Simulation summary

trigonal Sc<sub>2</sub>In<sub>3</sub>AlN<sub>6</sub> (P3m1, no. 156), ε<sub>biax</sub> = +1.2% in the (0001) plane by DFT-PBEsol -> calculated E<sub>g</sub> 1.06 eV